compound  symmetry  theory  cost of alternating chains (X) in HSE06 [eV/Å²]  cost of alternating along a chain (X) in HSE06 [eV/Å²]  least force constant against tilts in HSE06 [eV/Å² for each anion that moves]
rhombohedral CsGeBr3  R3m  DFT-HSE06  0.25  6.6  0.15